Computed values

MgZnCl4, two-dimensional crystal; DFT-LDA; electron affinity 3.2 eV
Au2Ag7Sn3 [Amm2]; DFT (PBEsol); volume 19 Å³ per atom